Crystal & Space group & Case & Method & Density of states within about 0.2 eV of the Fermi level [states/eV per atom] \\
\hline
Sc4SbS3 & I4/mmm & on the lattice of Sc4AsS3 & PBEsol & 0.434 \\